Simulation summary

According to r2SCAN, NbV6W5 [Immm] has an avg. Bader vol. (Nb) of 15.7 Å3, an avg. Bader vol. (V) of 10.5 Å3 and an avg. Bader vol. (W) of 19.3 Å3.